[rVV10] Zr₃S₂Se₄ (#156): bulk elastic modulus = 37 GPa
[PBEsol] RuNb₄ (#166): ΔH_f = -0.18 eV per atom
[r²SCAN] RuLaCa₂Sr (#123), neutral La-on-Ru antisite, 30 atoms per supercell, pure elements as reference: defect formation energy = 1.66 eV
[r²SCAN] Zn₂Au₅Mn (#55), neutral vacant Au site (site 1 of 3), periodic cell with 32 atoms: density of electronic states g(E) within roughly 0.4 eV on either side of the Fermi level = 0.322 states/eV per atom, spin polarization ratio near the Fermi energy = -11.54 %, total spin magnetic moment of the cell = 17.3 μB, largest atomic spin magnetic moment = 4.304 μB
[HSE06] Ba7Ca (Fm-3m), Hf substituting for Ca, 1 in 4 (remark: doubtful: a missing or small moment may come from starting with too little spin, or none): density of electronic states g(E) within roughly 0.4 eV on either side of the Fermi level = 1.475 states/eV per atom
[r²SCAN] NaMgLaWO6 (C2/m), Pb substituting for Na, 1 in 4: total spin magnetic moment of the cell = 1 μB, largest atomic spin magnetic moment = 0.186 μB
[LDA] Bi₅S₈ (#216), neutral vacant S site (4-fold site), 26-site supercell, μ_Bi at the Bi-rich limit (remark: doubtful: it includes the strain energy of another functional's geometry): defect formation energy = -0.48 eV
[r2SCAN+rVV10] (100)-oriented ordered CdS₀.₂Se₀.₈ surface (#119), film thickness 6.4 Å: calculated lowest direct bandgap = 1.848 eV
[PBEsol] AlCo₄Sc (#216), Ni at the Co position, sublattice concentration 1/16: unit-cell parameter a = 6.650 angstrom, average distance from the impurity site to the 6 nearest atoms = 2.369 angstrom, volume change per atom = 0.065 %
[r²SCAN] FeCo2Ni4 (Cm): magnetization M = 1.33 μ_B/atom
[r²SCAN] FeCoScGe₂ (#119), Ni at the Fe position, sublattice concentration 1/5: substitution energy = -1.06 eV
[r2SCAN+SOC] (101)-oriented Al₄Ti₂Hf surface (#139), film thickness 4.1 Å: surface energy = 1.87 J/m^2
[r²SCAN] ZnAgAu₆Sr₂ (#12), neutral interstitial Zn, 30 atoms per supercell, pure elements as reference: defect formation energy = -0.46 eV
[HISS] (110)-oriented PbFrSb surface (#12), film thickness 8.6 Å (remark: doubtful: it includes the strain energy of another functional's geometry): surface energy = 0.26 J/m^2
[HSE06] Ba2AgIn2 (C2/m), (010) surface, 10.4 Å film: density of electronic states g(E) within roughly 0.2 eV on either side of the Fermi level = 0.585 states/eV per atom
[HISS] SnZrS₄ (#12), ultrathin sheet, 2-layer: calculated lowest direct bandgap = 2.677 eV, orientationally averaged effective hole mass (harmonic average) = 0.363 m0